First-principles data

crystal, case, functional, remark, result
low-density a-InGaZnO₄ (ρ = 5.53 g/cm³), "O atom (bonded to 3 In and 1 Zn at 1.99 to 2.43 Å), no defects, quench #6", HSE06 on r2SCAN geometries, such values missed their lab check; a learned potential made the glass, C_Q(¹⁷O) 2.16 MHz
GaCl3 adsorbed on α-quartz SiO2(0001) with 9.7 geminal silanols per nm², "coverage 0.70 per nm², intact", r2SCAN+rVV10, -, "Bader charge on the adsorbate (net, positive for electron loss) -0.06 e; shift in the local vacuum level above the surface upon adsorption 0.54 eV"